Simulation summary

| crystal | space group | case | method | min. optical phonon freq. at Γ (imag. as negative) [cm^-1] |
|---|---|---|---|---|
| wurtzite Si0.5Ge0.5 | P6_3mc, No. 186 | under uniaxial strain of -1% in the [1-100] direction | r²SCAN | 76.77 |
| CuPt-ordered Ga0.5Al0.5As | R3m, No. 160 | under uniaxial strain of +3% in the [0001] direction | GFN1-xTB (tight binding) | 47.88 |
| tetragonal Sr2RhO2S2 | I4/mmm, No. 139 | - | MACE-MPA-0 (machine-learned potential) | -84.09 |
| hexagonal La2Sn | P6_3/mmc, No. 194 | in the La2Pb lattice | PBE | 39.64 |